{"formula": "MoSi3C4", "sg": "P3m1", "case": "(11-20) slab, 6.2 Å thick", "xc": "revPBE", "ionization potential [eV]": 4.41}
{"formula": "In3PAs2", "sg": "C2221", "case": "(1 1 0) slab, 17.1 Å thick", "xc": "LDA", "ionization potential [eV]": 4.96}
{"formula": "Ag2CO3", "sg": "P21/m", "case": "(0 0 1) slab, 14.8 Å thick", "xc": "LDA", "ionization potential [eV]": 6.39}
{"formula": "LaCoSi", "sg": "P4/nmm", "case": "(1 0 0) slab, 4.0 Å thick", "xc": "LDA", "ionization potential [eV]": 3.24}
{"formula": "alpha-RbAlF4", "sg": "P4/mbm", "case": "(100) surface, 10.4 Å film", "xc": "PBEsol", "ionization potential [eV]": 7.41}
{"formula": "Pb6SeTe5", "sg": "P-3m1", "case": "(10-10) slab, 3.9 Å thick", "xc": "r2SCAN", "ionization potential [eV]": 4.63}
{"formula": "In3GaN3As", "sg": "P3m1", "case": "(11-20) slab, 7.1 Å thick", "xc": "revPBE+D3(BJ)", "ionization potential [eV]": 4.48}
{"formula": "Mg3H2Cl4", "case": "(100) film, about 7 Å thick (on the ordered crystal's own axes), with I for the outermost Cl", "xc": "PBE", "ionization potential [eV]": 5.63}
{"formula": "SiS2", "sg": "P42/nmc", "case": "2D sheet, 1-layer slab", "xc": "RPBE+D3", "ionization potential [eV]": 5.54}
{"formula": "LiSi2N3", "case": "(110) thin film, approximately 9 Å thick, indexed in the ordered unit cell, with Cu on the outermost Li sites", "xc": "WC", "ionization potential [eV]": 5.33}
{"formula": "LaAlO3", "sg": "I4/mcm", "case": "(100) surface, 10.8 Å film", "xc": "PW91", "ionization potential [eV]": 6.21}
{"formula": "2H-SnS2", "sg": "P-3m1", "case": "2D sheet, N = 4 layers", "xc": "HSE06", "ionization potential [eV]": 7.19, "experimental value": "SnS2 (P-3m1): ionisation energy 6.44 eV (single crystal, 300 K, slight surface contamination, possible band bending, XPS)"}
{"formula": "BiSbSeTe2", "sg": "R3m", "case": "2D sheet, N = 3 layers", "xc": "r2SCAN+D3(BJ)", "remark": "doubtful", "ionization potential [eV]": 4.80}
{"formula": "InBP2", "sg": "R3m", "case": "(11-20) slab, 7.4 Å thick", "xc": "PBEsol", "ionization potential [eV]": 5.02}
{"formula": "SnSSe", "case": "2D sheet", "xc": "LAK", "remark": "doubtful", "ionization potential [eV]": 6.44}
{"formula": "InGaAlSb3", "sg": "P3m1", "case": "(11-20) slab, 8.9 Å thick", "xc": "PBEsol", "ionization potential [eV]": 4.69}
{"formula": "ZnCd2Se2Te", "sg": "P3m1", "case": "(11-20) slab, 6.6 Å thick", "xc": "HSE06@PBE", "ionization potential [eV]": 6.04}
{"formula": "ordered Hf0.5Zr0.5O2", "sg": "P21/m", "case": "(0 1 0) slab, 5.4 Å thick", "xc": "PBE0@PBE", "ionization potential [eV]": 6.72}
{"formula": "ferroelectric orthorhombic ZrO2", "case": "(1 0 0) slab, 8.0 Å thick", "xc": "HSE06@PBE", "remark": "doubtful: the cells may differ in a second way, such as a distortion that only some of them made, so their differences needn't come from the stated change", "ionization potential [eV]": 8.37}
{"formula": "AlSb", "sg": "F-43m", "case": "(1 1 0) slab, 6.6 Å thick", "xc": "SCAN", "ionization potential [eV]": 5.13, "experimental value": "ionisation energy 5.22 eV (single crystal, (110) face, 2e+17 carriers per cm³, 300 K, p-type, photoemission threshold)"}
{"formula": "InSb", "case": "(10-10) thin film, thickness of about 12 Å, with substitution of the outermost Sb by P", "xc": "rVV10", "ionization potential [eV]": 4.99}
{"formula": "MgCdZnTe3", "sg": "P63mc", "case": "(10-10) surface, 7.7 Å film", "xc": "PBEsol", "ionization potential [eV]": 5.36}
{"formula": "BiSb3Se2Te4", "sg": "Cm", "case": "2D sheet, 1-layer slab", "xc": "RPBE+D3", "ionization potential [eV]": 4.90}
{"formula": "Ga2NAs", "sg": "R3m", "case": "(11-20) slab, 3.6 Å thick", "xc": "r2SCAN", "ionization potential [eV]": 5.70}
{"formula": "In2AlNP2", "sg": "P3m1", "case": "(11-20) slab, 5.8 Å thick", "xc": "PBEsol", "ionization potential [eV]": 5.15}
{"formula": "GaAlNAs", "sg": "P3m1", "case": "(11-20) surface, 5.3 Å film", "xc": "PBEsol", "ionization potential [eV]": 5.10}
{"formula": "zinc blende GaP", "case": "(1 1 0) slab, 3.8 Å thick", "xc": "PBEsol", "ionization potential [eV]": 5.57, "experimental value": "ionisation energy 5.98 eV (single crystal, (110) face, 1x1 surface)"}
{"formula": "ordered Na2S0.5Se0.5", "sg": "P4/mmm", "case": "(1 0 1) slab, 11.5 Å thick", "xc": "r2SCAN", "ionization potential [eV]": 4.17}
{"formula": "4H-ZnS", "case": "(10-10) slab, 13.3 Å thick", "xc": "HSE06@PBE", "ionization potential [eV]": 6.66, "experimental value": "ZnS (phase not stated): ionisation energy 7.5 eV"}
{"formula": "wurtzite AlAs", "sg": "P63mc", "case": "(10-10) surface, 13.9 Å film", "xc": "HSE06@PBE", "ionization potential [eV]": 5.74, "experimental value": "AlAs (F-43m): ionisation energy 6 eV"}
{"formula": "Al3BP4", "sg": "Cm", "case": "(0 1 0) slab, 7.4 Å thick", "xc": "PBE0@PBE", "ionization potential [eV]": 6.36}
{"formula": "ZnO", "sg": "F-43m", "case": "(1 1 0) slab, 9.8 Å thick", "xc": "HSE06@PBE", "ionization potential [eV]": 7.51, "experimental value": "ZnO (P63mc): ionisation energy 7.4 eV"}